{"compound": "amorphous In-Zn oxide (In:Zn = 5:1)", "system": "O atom (bonded to 4 In; 2.70 Å from the defect) at an O vacancy (charge 0; the missing O was bonded to 2 In and 2 Zn; nearest metals In at 1.6 Å, Zn at 1.9 Å, In at 2.2 Å, Zn at 2.7 Å and In at 3.8 Å)", "method": "HSE06 on r2SCAN geometries", "remark": "such values missed their lab check; a learned potential made the glass; it may ionize in a larger cell", "¹⁷O quadrupole coupling constant (C_Q) [MHz]": 2.10}
{"compound": "amorphous indium-gallium oxide (1:5 In:Ga)", "system": "O atom (bonded to 3 Ga; to 1 In and 2 Ga without the defect; 3.33 Å from the defect) at an O vacancy (charge +2; the missing O was bonded to 1 In and 2 Ga; nearest metals Ga at 2.1 Å, Ga at 2.3 Å, In at 2.4 Å, Ga at 3.1 Å and Ga at 3.2 Å)", "method": "r2SCAN meta-GGA", "remark": "such values missed their lab check; a learned potential made the glass; includes a lasting rearrangement of the glass", "¹⁷O quadrupole coupling constant (C_Q) [MHz]": 4.09, "η_Q": 0.57}